Computed values

We ran scalar-relativistic MP2 on a pair of neutral Pd and Xe atoms in vacuum (lowest electronic state found, head-on collision, by centre-of-mass energy) (remark: not checked against measurements) and found that its minimum interatomic separation R_min in a collision at 1 eV is 2.060 Å, its minimum interatomic separation R_min in a collision at 3 eV is 1.930 Å, its minimum interatomic separation R_min in a collision at 10 eV is 1.724 Å, its minimum interatomic separation R_min in a collision at 30 eV is 1.494 Å, its minimum interatomic separation R_min in a collision at 100 eV is 1.227 Å and its minimum interatomic separation R_min in a collision at 3000 eV is 0.523 Å.

We ran DFT (r2SCAN) on the Be_{Zr} defect in monoclinic zirconia and found that its unpaired-electron count n_unp at a net charge of +2 is 0.0, its unpaired-electron count n_unp at a net charge of +1 is 1, its unpaired-electron count n_unp at a net charge of 0 is 0.0 and its unpaired-electron count n_unp at a net charge of -2 is 0.0.